Simulation summary

## Zn3GdN16H32SeCl7 in Pm, No. 6
r²SCAN+rVV10 results
remark: the magnetic order is undecided
net magnetization: 0.1 μB per atom

## Al12CaSi4O27 in P-3, No. 147
DFT-HSE06 results
calculated minimum vertical gap between the valence and conduction bands: 7.69 eV

## TiCu2F6 in P42/mnm, No. 136
DFT-r2SCAN results
bulk modulus B: 76 GPa

## Sr9C28O6 in P312
r²SCAN+rVV10 results
net magnetization: 0.0 μB per atom

## Mn3Fe2 in R-3m, (01-15) surface
RPBE results
remark: relaxed again to an a axis 7% shorter than its try's
hydrogen adsorption energy calculated with the RPBE functional: -0.54 eV
chlorine adsorption energy calculated with the RPBE functional: -1.33 eV
hydrogen adsorption energy minus chlorine adsorption energy calculated with the RPBE functional: 0.80 eV

## CuCdOHCl2 in P-3m1, No. 164
r²SCAN+rVV10 results
net magnetization: 0.0 μB per atom

## MnSiAs2O6 in P-1, No. 2, compare: mixture
RPBE results
V_RPBE: 18.70 Å^3/atom
ΔEf (RPBE): -1.626 eV/atom
maximum local magnetic moment (RPBE): 3.95 μ_B

## Al3GeP2 in I-4m2, No. 119
DFT-r2SCAN results
mean atomic volume: 22 Å^3/atom

## SiNF in R3m, No. 160, (11-20) facet
r²SCAN+rVV10 results
surface formation energy: 1.1 J m⁻²

## Pt8Ru in I4/mmm, No. 139
DFT-r2SCAN results
site magnetic moment (max.): 2.15 μ_B
net magnetization: 0.47 T
unsigned degree of spin polarisation at EF: 1 %
energy gain of the FM state over the most stable alternative spin configuration: 70 meV per magnetic atom

## La4Ga6O15 in Ima2, (310) surface
DFT-r2SCAN results
surface formation energy: 1.3 J m⁻²

## BaSrSiO4 in P21/c
r²SCAN+U, at the ground state's structure results
Ce(III) 5d level depth below EC (est.): 1.66 eV

## AlCuAu2 in Pmm2, No. 25
DFT-PBEsol results
net magnetization: 0.0 μB per atom

## BaZn2Sb2 in Pnma
the study of doping limits (r²SCAN+rVV10, against HSE06's band edges) results
Fermi-level limit for hole doping, measured upward from the top of the valence band: -0.85 eV
EC − EF at the n-type doping limit: -0.16 eV

## ordered W0.875Mo0.125 in R-3m, No. 166
DFT-r2SCAN results
mean atomic volume: 16 Å^3/atom

## AuRuV2 in P4/nmm, No. 129
DFT-r2SCAN results
net magnetization: 0.0 μB per atom

## ordered Hf0.375Zr0.625N in R-3m, No. 166
DFT-r2SCAN results
mean atomic volume: 12 Å^3/atom

## Ru2CuO6 in P-1, No. 2
r²SCAN+U results
remark: the magnetic order is undecided
net magnetization: 0.0 μB per atom

## CuSr2O2I2 in I4/mmm, No. 139
r²SCAN+U+rVV10 results
net magnetization: 0.0 μB per atom

## PtMgSr in P4/nmm, No. 129
DFT-r2SCAN results
net magnetization: 0.0 μB per atom

## LiGe10MoTe8Se4 in P3m1, No. 156
r²SCAN+rVV10 results
elastic shear modulus: 27 GPa
tensile modulus: 66 GPa

## TiSi2N4 in P21/m, No. 11
DFT-r2SCAN results
elastic shear modulus: 64 GPa
tensile modulus: 172 GPa

## TaO(AsO4) in Cmc21
r²SCAN, harmonic results
lowest zone-center optical phonon frequency from r2SCAN (imaginary modes shown as negative): 79 cm⁻¹
r2SCAN frequency of the highest-lying Γ phonon before the LO-TO correction: 1057 cm⁻¹
ω_min at cell-doubling q-points (r2SCAN, negative if imaginary): 45 cm⁻¹
r2SCAN most negative phonon frequency (0 if no imaginary modes): 0 cm⁻¹
highest phonon frequency calculated with r2SCAN: 1061 cm⁻¹
r2SCAN phonon frequency averaged over all modes: 407 cm⁻¹

## Pd6La2Si in Immm, No. 71, (0 0 1) facet
DFT-r2SCAN results
surface formation energy: 1.3 J m⁻²